Simulation summary

According to r2SCAN, Ba3Yb2O5Te [P4/mmm] has a basal-plane hole effective mass of 0.72 m0.
At the r2SCAN level, SnIrS [No. 14] shows an effective hole mass m_h along the reciprocal axis a* of 0.20 m0, a hole effective mass along the b axis of 0.58 m0 and a c-axis hole effective mass of 1.1 m0.
At the r2SCAN level, Na3TlRh2O6 [No. 12] shows a hole effective mass at 2° from the a axis of 2.5 m0, a hole effective mass along the b axis of 3.0 m0 and a hole effective mass at 2° from the c* axis of 13 m0.
At the r2SCAN+rVV10 level, Y7Cu3Te12 [No. 1] shows a hole effective mass at 4° from the c axis of 0.44 m0, an effective hole mass along a direction 17 degrees from the crystallographic b axis of 0.55 m0 and a hole eff. mass (17° from bc-plane normal) of 0.56 m0.
According to r2SCAN+rVV10, Sr8P5F [No. 82] has a basal-plane hole effective mass of 0.78 m0 and a c-axis hole effective mass of 1.3 m0.
According to r2SCAN, PbIn2O5 [No. 63] has a c-axis hole effective mass of 0.39 m0, a hole effective mass along the b axis of 6.5 m0 and a m_h* along a of 42 m0.
At the r2SCAN+rVV10 level, LiIn2NpCl6 [No. 12] shows a hole eff. mass (19° from bc-plane normal) of 29 m0.
According to r2SCAN+rVV10, KLiCdSe2 [No. 156] has a basal-plane hole effective mass of 0.97 m0 and a c-axis hole effective mass of 3.5 m0.
According to r2SCAN+rVV10, Nb3SIBr6 [No. 156] has a basal-plane hole effective mass of 6.5 m0 and a c-axis hole effective mass of 7.3 m0.
At the r2SCAN+rVV10 level, C16H13N3S [No. 2] shows a hole effective mass along the b axis of 4.5 m0 and an effective mass of holes at an angle of 18° to [1−11] of 35 m0.
According to r2SCAN, Ba2CuZn2P3 [P63/mmc] has a basal-plane hole effective mass of 0.30 m0 and a c-axis hole effective mass of 4.8 m0.
According to r2SCAN, RbMoO2F3 [No. 74] has a m_h* along a of 1.7 m0.
At the r2SCAN level, NaAu2F7 [C2/c] shows a hole eff. mass (10° from bc-plane normal) of 21 m0, a hole effective mass along the b axis of 24 m0 and a hole effective mass at 10° from the c axis of 32 m0.
At the r2SCAN+rVV10 level, Sb3SeBr4Cl3 [No. 156] shows a basal-plane hole effective mass of 2.4 m0 and a c-axis hole effective mass of 19 m0.
At the r2SCAN+rVV10 level, Nb3TeI3Cl4 [No. 156] shows a basal-plane hole effective mass of 12 m0 and a c-axis hole effective mass of 10 m0.
According to r2SCAN+rVV10, BaBi2Te4 [No. 63] has a m_h* along a of 1.2 m0, a hole effective mass along the b axis of 1.5 m0 and a c-axis hole effective mass of 1.8 m0.